Computed values

tetragonal AuHf<sub>3</sub>Pd<sub>12</sub> (space group P4/mmm) by r²SCAN → mean Bader charge (Hf) 1.85 e, mean Bader charge (Pd) -0.44 e, mean Bader charge (Au) -0.23 e
tetragonal BNb<sub>4</sub>Si (space group P4/mcc) by r²SCAN → mean Bader charge (Nb) 0.66 e, mean Bader charge (Si) -1.19 e, mean Bader charge (B) -1.47 e
monoclinic BCoTa (space group P2<sub>1</sub>/m) by r²SCAN → mean Bader charge (Ta) 1.46 e, mean Bader charge (Co) -0.31 e, mean Bader charge (B) -1.15 e
orthorhombic BRuTa (space group Pmma) by r²SCAN → mean Bader charge (Ta) 1.53 e, mean Bader charge (Ru) -0.63 e, mean Bader charge (B) -0.90 e
orthorhombic Co<sub>2</sub>Ge (space group Pnma) by r²SCAN → mean Bader charge (Co) -0.04 e, mean Bader charge (Ge) 0.07 e
monoclinic C<sub>7</sub>H<sub>4</sub>BClF<sub>3</sub>KO (space group P2<sub>1</sub>/c) by r2SCAN+rVV10 → mean Bader charge (F) -0.86 e
orthorhombic B<sub>4</sub>ScTa (space group Immm) by r²SCAN → mean Bader charge (Sc) 1.54 e, mean Bader charge (Ta) 1.51 e, mean Bader charge (B) -0.76 e
tetragonal DySbSc (space group P4/nmm) by r2SCAN+rVV10 → mean Bader charge (Dy) 1.14 e, mean Bader charge (Sc) 1.00 e, mean Bader charge (Sb) -2.13 e